Computed values

Task: estimate the r²SCAN result for TaNb3Pt (Cm).
Answer: formation energy from the elements -0.26 eV/atom

Task: estimate the BEEF-vdW result for NiRhPt4Al6 (I4/mmm).
Answer: cell volume per atom 14.4 Å³/atom

Q: What does r²SCAN+SOC give for RuLaSi (P4/nmm, No. 129)?
A: The theoretical bandgap energy is 0.00 eV.

Q: What does PBEsol+SOC give for Mg4RhAg (P4/mmm) (at 3 GPa)?
A: The theoretical bandgap energy is 0.00 eV.